ZnGaInO4 in P2/m, No. 10, Sn_In-O_i complex, defect of net charge +1 at the In position 2.15–2.21 Å from 6 O and the O position 1.94 Å from 1 Ga and 2.21–2.23 Å from 3 In, row-wise Ga/Zn order by DFT (r2SCAN) (remark: such values missed their lab check, which had only other elements) => initial-state chemical shift of the indium 3d binding energy for one atom 2.6 Å from the centre of the defect, referenced to the perfect lattice 0.34 eV, initial-state chemical shift of the gallium 2p binding energy for one atom 2.8 Å from the centre of the defect, referenced to the perfect lattice 0.20 eV, initial-state chemical shift of the indium 3d binding energy for one atom 2.9 Å from the centre of the defect, referenced to the perfect lattice 0.40 eV
CuAu-type GaInAs2, Cu_Ga, alternating In and Ga (001) planes (real alloy largely random), charge state -2 by DFT (r2SCAN) (remark: such values missed their lab check, which had only other elements; one k-point can split like atoms by about 0.3 eV) => average change in indium 3d binding energy from its perfect-crystal value for 8 atoms 4.1 Å from the defect center (initial-state approximation) -0.50 eV, average change in gallium 2p binding energy from its perfect-crystal value for 4 atoms 4.1 Å from the defect center (initial-state approximation) -0.54 eV
bixbyite In2O3, Ga_In-N_O complex, charge q = -1, host site In (CN 6, d(In–O) = 2.18 Å) by DFT (r2SCAN) (remark: such values missed their lab check, which had only other elements) => average change in indium 3d binding energy from its perfect-crystal value for 2 atoms 2.6 Å from the defect center (initial-state approximation) -0.57 eV, initial-state chemical shift of the indium 3d binding energy for one atom 2.8 Å from the centre of the defect, referenced to the perfect lattice -0.55 eV, initial-state chemical shift of the indium 3d binding energy for one atom 3.4 Å from the centre of the defect, referenced to the perfect lattice -0.35 eV, initial-state chemical shift of the indium 3d binding energy for one atom 3.5 Å from the centre of the defect, referenced to the perfect lattice -0.33 eV